Simulation summary

harmonic transition-state theory on optB88-vdW//rev-vdW-DF2 gives the step in which adsorbed CCHCH₂CCCH₂CH₂CHO and adsorbed O react to give adsorbed CCHCH₂CCCH₂CH₂CO and adsorbed OH on Ru(0001) (remark: the same calculation in rev-vdW-DF2 missed its lab check on barriers; a lower path, on which other bonds change too, may exist) a log10 of the forward rate constant in s⁻¹ (200 °C, per site at unit coverages) of -3.8, a log10 of the forward rate constant in s⁻¹ (300 °C, per site at unit coverages) of -0.8, a log10 of the forward rate constant in s⁻¹ (400 °C, per site at unit coverages) of 1.3 and a log10 of the backward rate constant in s⁻¹ (300 °C, per site at unit coverages) of 0.4.
harmonic transition-state theory on rev-vdW-DF2 predicts that the elementary step CCCHCHCC* + * → CCHCHCC* + C* on Mo(321) (remark: this method missed its lab check on barriers) has a log10 of the forward rate constant in s⁻¹ (200 °C) of 3.7, a log10 of the forward rate constant in s⁻¹ (300 °C) of 5.3, a log10 of the forward rate constant in s⁻¹ (400 °C) of 6.5 and a log10 of the backward rate constant in s⁻¹ (300 °C, per site at unit coverages) of 2.6.